Simulation summary

| Compound | Space group | System | Functional | Remark | Result |
|---|---|---|---|---|---|
| H₂O adsorbate on Ir(211) precovered with acetylacetonate (acac) at an areal density of 1.6 nm⁻² | - | 1.82 nm² cell, acac: acetylacetonate | optB88-vdW//rev-vdW-DF2 | the same calculation in rev-vdW-DF2 missed its lab check on clean surfaces; the layer rearranges into a lower form than its reference; the search may have missed a lower arrangement of the layer; the clean surface's cell may differ in width | change in E_ads with respect to the pristine surface (positive = less strongly bound) -0.13 eV |
| single absorbed water molecule in amorphous Ga₂O₃ (as H2O or 2 OH) | - | at a site beside a void where it rests at charge 0 as two hydroxyls, with O bonded to Ga at 1.89 Å, Ga at 2.10 Å, and O bonded to Ga at 1.87 Å, Ga at 1.90 Å, Fermi level at the conduction band minimum, against water vapour | DFT-HSE06 | a learned potential made the glass; not checked against measurements, and a related check on crystals missed; without dispersion; one site in one model; includes a lasting rearrangement of the glass | defect formation energy E^f[X^q] for q = 0 -0.76 eV |
| hexagonal La₂O₃ | - | complex formed by a Ge substitutional on La and a Ge substitutional on La, charge +1, spin 1/2, about C1 symmetry, nucleus: La with 7 O at 2.31 to 3.03 Å, 4.89 Å from the atom with the most spin | PBEsol on HSE06 geometries | this charge is never the stable one; the isotropic part lacks core polarization | isotropic HFCC for lanthanum-139 18.5 MHz; anisotropic HF constant b of ¹³⁹La (defined by A∥ = a + 2b) 2.81 MHz |
| wurtzite GaN | P63mc | In on Ga's site next to interstitial H, net spin 1 μB at charge 0 and 0 μB at charge -1, in a metastable form at charge 0 | HSE06 + one-dimensional multiphonon theory | one charge is never the lowest (negative U); the pair isn't bound at some charges; other routes probably dominate; such values missed their lab check badly, and real capture can be far faster | direct multiphonon hole capture cross-section at 300 K, charge state -1 1.7e-19 cm²; direct multiphonon hole capture cross-section at 150 K, charge state -1 1.1e-19 cm²; direct multiphonon hole capture cross-section at 450 K, charge state -1 4.3e-19 cm²; direct multiphonon hole capture coefficient at 300 K for the defect in charge state -1 1.7e-12 cm³/s; Ea(σp) near 300 K, q = -1 before capture 0.04 eV |
| bare Cu₂O (111) substrate | - | Zn atom (in C2H5Zn; bonded to C, and to 2 O and Cu of the surface) of reacted ZnEt2 (split into C2H5Zn (on Cu and O) and C2H5O (with O from the slab, with no bond to the surface)), θ = 0.81 nm⁻² | HSE06 ΔSCF on r²SCAN+rVV10 geometries | its lab check passed, but had no case like this; another termination may be more stable; the surface is metastable, as it has a lower form; includes a rearrangement of the slab; its calibration, in a metal, may not carry over; other products may be lower | EB(Zn 2p3/2) (adsorbate-free surface E_vac = 0, calibrated to one experimental line) 1027.14 eV |
| surface reaction Al(CH₃)₂Cl* + CuI* → Al(CH₃)₂ClI* + Cu* on an Al/Cu-terminated η2-CuAl(001) slab in the b < c < a axis setting | - | - | harmonic transition-state theory on rev-vdW-DF2 | this method missed its lab check on barriers; no saddle was found on the path; further bonds break past the saddle | log10 of the site-normalized forward rate constant in s⁻¹ at unit coverages, 200 °C 3.7; log10 of the site-normalized forward rate constant in s⁻¹ at unit coverages, 300 °C 5.6; log10 of the site-normalized forward rate constant in s⁻¹ at unit coverages, 400 °C 7.0; log10 of the reverse reaction rate per site in s⁻¹ at unit coverages and 300 °C 11.0 |
| pair of identically oriented GaS monolayers undergoing interlayer slip from AbbA BccB to AbbA CaaC stacking | - | compressed along the stacking direction at 2 GPa, stacking written bottom first, anions in caps | optB86b-vdW | not checked against measurements | line energy of a shear domain wall in the Frenkel-Kontorova model 0.999 eV/nm; tensile DW energy (FK model) 1.612 eV/nm; tensile domain wall width (Frenkel-Kontorova model) 4.76 nm |
| Si | - | complex formed by Pt on a lattice site and S on a lattice site, charge -1, spin 1/2, about Cs symmetry, nucleus: Si with 4 Si at 2.36 to 2.37 Å, 5.96 Å from the atom with the most spin, mean of 2 alike | DFT-HSE06 | this charge is never the stable one | N↑ − N↓ in the atom's Voronoi cell 0.032 electrons; PAW-sphere s spin population of the atom 0.004 electrons; integrated p spin density inside the atomic PAW sphere 0.011 electrons; d-orbital spin population in the atom's PAW sphere 0.001 electrons |
| β-Si3N4(0001) with 6.0 NH2 and 6.0 NH per nm² | - | one impact of a neutral 50 eV Ar atom, incident along the normal, on a line that passes 1.55 Å from H 0.1 Å above the top and 0.40 Å from H 0.8 Å below the top, slab at 0 K, depths below the host's highest atom, negative above it | r²SCAN molecular dynamics | one trajectory, not a mean | depth of the incident particle at 0.8 fs -2.68 angstrom; depth of the incident particle at 5 fs -2.03 angstrom; depth of the incident particle at 9.2 fs -1.38 angstrom; depth of the incident particle at 13.4 fs -0.74 angstrom; depth of the incident particle at 17.7 fs -0.12 angstrom; depth of the incident particle at 20.3 fs 0.21 angstrom |
| reaction Rh(cod)(Cp)* → Rh(Cp)* + cod* on Rh(100) | - | cod: 1,5-cyclooctadiene | optB88-vdW//rev-vdW-DF2 | the same calculation in rev-vdW-DF2 missed its lab check; a much lower path may exist; DFT didn't follow the whole path | transition-state energy relative to the adsorbed reactant 2.08 eV; transition-state energy referenced to the vapour-phase reactant 0.12 eV |
| InP | - | Ni substitutional on In, charge state -1, 2 unpaired electrons, free-carrier scattering neglected | r²SCAN + T-matrix and Boltzmann transport | this method missed its lab check on dopants that give free carriers; the defect's scattering is probably a little low; leaves out scattering by the defect's spin or reorientation; rough, as it's largely extrapolated to long waves | phonon heat conductivity for 1 × 10²¹ defects per cubic centimeter at 300 K 6.09 W/m·K |
| a-InGaZnO (In:Ga:Zn = 5:1:6) | - | In atom (neighbours O at 2.08, 2.11, 2.14, 2.17 and 2.20 Å; nearest metal Zn at 3.06 Å; 4.86 Å from the defect) at an O vacancy with one H 2.7 Å away (charge 0; as H on metal; the missing O was bonded to 2 In and 2 Zn; the metals nearest to the vacant site are In at 2.0 Å, Zn at 2.0 Å, In at 2.2 Å, Zn at 2.7 Å and Ga at 3.6 Å) | DFT-r2SCAN | not checked against measurements; a learned potential made the glass; this method's Ga and In couplings were 30 to 70% too small in two measured radicals; the isotropic part lacks core polarization; this form is never the stable one in HSE06 | isotropic hyperfine parameter a for In-115 33.4 MHz; principal value of A(¹¹⁵In) with the smallest magnitude 32.2 MHz; ¹¹⁵In HFCC (intermediate-magnitude principal component) 32.2 MHz; principal hyperfine parameter Aii of ¹¹⁵In (largest in magnitude) 35.8 MHz |